rev-vdW-DF2 gives BiGe2Sb3Te8 in Pm, #6 (+0.75% biaxial strain in the (001) plane) a longest distance from Ge to its first shell of neighbours of 2.885 Å and a strain normal to the (001) plane of -0.810 %.

PBE+U gives F6Li2MnNa in P2_1/c, #14 a formation energy of -3.0 eV/atom.

DFT (PBEsol) gives AlPO4 (aluminum phosphate) in I-4, #82 (+2.4% uniaxial strain along [110]) (remark: without LO-TO splitting) a highest zone-center phonon of 1102 cm-1.

MACE-MPA-0 (machine-learned potential) gives Li2NbO6Sb in Amm2, #38 a volume of 15 Å³/atom.